First-principles data

r2SCAN on r2SCAN+rVV10 geometries predicts that a C atom (bonded to 3 F and C; C-F 1.33 to 1.38 Å, C-C 1.51 Å) of intact adsorbed hexafluoroacetylacetone (enol) on amorphous HfO2 bearing 6.7 OH groups per square nanometer (at a coverage of 0.84/nm²) (remark: one small patch, and a learned potential made the glass; at best metastable, as a reacted form is lower; a bond of the surface opens; less sure, as electrons probably drifted into a level that the hole pulls down) has a Bader charge of C (with the core hole, counting its charge) of 0.83 e and an adsorbate's gain of Bader electrons with the core hole (which overstates the charge transfer) of 0.18. r2SCAN+rVV10 gives the reaction RuCpEt(CO)2 → C9H9O2Ru* + H* (by C-H scission; RuCpEt(CO)2 = dicarbonyl(cyclopentadienyl)(ethyl)ruthenium) on Cu2O(100) with 5.6 bridging OH per 100 Å² (model for the native oxide on copper) (slab cell with a surface area of 1.43 nm²) (remark: this method missed its lab check on barriers) an activation barrier (from the adsorbed state) of 1.49 eV and a transition-state energy (relative to the separated reactants) of 0.65 eV. PBEsol (partly with r2SCAN force constants) + T-matrix and Boltzmann transport predicts that the point defect Sc_Si in 4H-silicon carbide (1×10²⁰ cm⁻³ defects of charge -1 on quasi-cubic Si sites of the 4H lattice, mean over crystal directions, ignoring scattering by free carriers) (remark: the same calculation in r2SCAN missed its lab check on dopants that give free carriers; the defect's scattering is probably a little low; from a small supercell, whose images affect the defect strongly) has a lattice thermal conductivity at 200 K of 344 W/(m K), a lattice thermal conductivity at 400 K of 145 W/(m K) and a lattice thermal conductivity at 600 K of 96.6 W/(m K). r2SCAN+rVV10 predicts that the reaction [C4H9S]* + HfCl4 → Cl* + [C4H9S]HfCl3 at a full inhibitor layer of butanethiol (bound by BuSH + OH* → C4H9S* + H2O; 5.2 per nm²) on amorphous InGaZnO4 surface bearing 6.9 OH groups per nm² (slab cell with a surface area of 1.16 nm²) (remark: not checked against measurements; one patch of a glass that a learned potential made; the separated products may be too high; the slab has a lower form) has a reaction energy (from the separated reactants to the separated products) of 0.36 eV. harmonic transition-state theory on r2SCAN+rVV10//rev-vdW-DF2 predicts that CHC(a) → CH(a) + C(a) on Ru(0001) precovered with 3.9 × 10¹⁴ N atoms/cm² (lateral cell area: 1.02 nm²) (remark: the same calculation in rev-vdW-DF2 missed its lab check on clean surfaces' barriers; the layer rearranges into a higher form than its reference, and a lower one may exist; the search may have missed a lower arrangement of the layer) has a log10 of the forward rate constant in s⁻¹ (200 °C) of -0.1, a log10 of the forward rate constant in s⁻¹ (300 °C) of 2.2, a log10 of the forward rate constant in s⁻¹ (400 °C) of 3.8 and a log10 of the backward rate constant in s⁻¹ (300 °C, per site at unit coverages) of 4.9. RPBE//r2SCAN+rVV10 predicts that the etch step *MoI2 + *I → MoI3(g) (the Mo is an adatom, and takes I from the terrace) on Mo(110) with 0.9×10¹⁴ cm⁻² I adsorbed on the terrace (A = 1.12 nm² per surface cell) (remark: not checked against measurements; the open-shell product is less sure) has a reaction energy (to the separated products) of 5.32 eV and a desorption energy of the gaseous product of 4.96 eV. HSE06 (partly with r2SCAN force constants) + T-matrix and Boltzmann transport gives Zn on Al's site in zinc-blende AlP (space group F-43m) (charge -1, no free-carrier scattering, 1e20 defects/cm³, 300 K, relaxation-time approximation) (remark: the same calculation in r2SCAN missed its lab check on dopants that give free carriers; the defect's scattering is probably a little low) a phonon frequency (below which 50% of the heat is carried) of 2.4 THz and a phonon mean free path (below which 50% of the heat is carried) of 140 nm. ωB97M(2)//PBE0-D3(BJ) predicts that the gas-phase reaction Zr(iBu)(NMe2)3 → Zr(NMe2)3 + iBu (remark: not checked against measurements) has a bond dissociation enthalpy at 298 K of 297.0 kJ/mol. r²SCAN gives Ti substituting for Si at the metastable form of the coincidence interface of C54 TiSi2(001) with N-terminated TiN(111) (1 antisite per 1.38 nm², 7:19 surface-cell coincidence, twist 4.2°, TiN strain -3.1% and -3.6%, axes set so that a < b < c) (remark: not checked against measurements; an idealized interface, with no sites tried inside the TiN; the clean interface may be only metastable; the fracture surfaces are metastable; the host has moments that may be an artifact; the conductor would break within itself first) a free-surface segregation energy from a substitutional site in bulk TiSi2 (negative if bound) (antisite atom on the TiSi2 fracture surface) of -1.84 eV. HSE06 predicts that Rh on Hf's site in HfZrO4 (space group Pc) (an ordered alloy, in its lowest form at each charge) (remark: the supercell may bias an open shell's anisotropy; not checked against measurements) has a lowest principal value of the elastic dipole (positive if it expands the crystal) (charge 0) of -5.5 eV, a middle principal value of the elastic dipole (positive if it expands the crystal) (charge 0) of -2.0 eV and a highest principal value of the elastic dipole (positive if it expands the crystal) (charge 0) of 4.9 eV. rev-vdW-DF2 gives SiH3Cl on Si-precovered (8.8 nm⁻²), Si-terminated C54-TiSi2(111) (lateral cell area: 1.36 nm²) a net Bader charge on the adsorbate of -0.04 e, a work function change on adsorption of -0.15 eV and a highest harmonic wavenumber of the adsorbate of 2193 cm-1. HSE06 ΔSCF on r2SCAN geometries predicts that a Zn atom (with a share of the trapped electrons; neighbours O at 1.95, 1.97 and 2.01 Å; nearest metal In at 2.65 Å; 4.96 Å from the defect) at interstitial H (charge -1; as a hydroxyl; nearest metals Zn at 2.3 Å, In at 2.5 Å, In at 2.6 Å, In at 2.8 Å and In at 2.8 Å) in amorphous In-Zn-O with In:Zn = 1:1 (remark: not checked against measurements; a learned potential made the glass; metals trap two of the electrons, and in HSE06 such forms are almost never as stable as charge +1; includes a lasting rearrangement of the glass; without the cell's charged background, about 0.2 eV higher per unit of positive charge) has a core-level Zn 2p binding-energy shift (relative to its element's mean in the defect-free film) of -0.14 eV. transition-state theory with Eckart tunneling on PW6B95-D3(BJ)//ωB97X-D3(BJ) predicts that the gas-phase reaction Al(CH3CH(CH3)O)(CH3)2 + cyclo[CH2SiH2CH2SiH2] → Al(CH2SiH2CH2SiH2CH3)(CH3CH(CH3)O)(CH3) (second reactant: a molecular model of a carbosilane ring of two Si; surface modeled: a low-k organosilicate) (remark: not checked against measurements; another of the model's groups binds in the highest saddle, which may lie too low) has a log10 of the rate constant in cm³ molecule⁻¹ s⁻¹ (100 °C, high-pressure limit) of -28.8, a log10 of the rate constant in cm³ molecule⁻¹ s⁻¹ (200 °C, high-pressure limit) of -26.2, a log10 of the rate constant in cm³ molecule⁻¹ s⁻¹ (300 °C, high-pressure limit) of -24.5 and a log10 of the rate constant in cm³ molecule⁻¹ s⁻¹ (400 °C, high-pressure limit) of -23.2. transition-state theory on optB88-vdW//r2SCAN+rVV10 (no better than guessing on published processes) predicts that the initial uptake of MoCl5 after the inhibitor acetylacetone (enol) (100 Pa; a layer with a one-molecule gap in each cell wherever it stays) on clean Pt(111) vs. amorphous SiO2 with 4.1 OH/nm² (precursor partial pressure 10 Pa) (remark: r2SCAN+rVV10 missed its lab check on sticking probabilities; first steps on ideal surfaces, not a film's selectivity; one patch of a glass that a learned potential made; the slab has a lower form; this approach missed its lab check on selectivity; uptake on Pt(111) may be too high; uptake on SiO2 may be too low) has a log10 of the uptake rate on Pt(111) over that on SiO2 (250 °C) of 0.0. HSE06 predicts that the point defect Zn_i in ordered Ge0.25Si0.75 (space group P-4m2, tetragonal) (ordered alloy) (remark: a lower state may be missing; this method missed its lab check on levels) has a zero phonon line (hole capture at charge 0) of 0.51 eV, a relaxation energy (hole capture at charge 0) of 0.02 eV, an emission peak if radiative (hole capture at charge 0) of 0.49 eV and an emission width at 300 K (hole capture at charge 0) of 0.08 eV. CCSD(T)//ωB97X-D3(BJ) predicts that the gas-phase dissociative electron attachment e⁻ + ScH(OMe)2 → ScH(OMe) + OCH3⁻ (remark: not checked against measurements) has a thermochemical threshold energy at 0 K of 3.75 eV.